First-principles data

- C6H8N2O2 in P21/c: HSE06+D3(BJ) lowest optical phonon at the zone centre (negative if imaginary) 40.46 cm⁻¹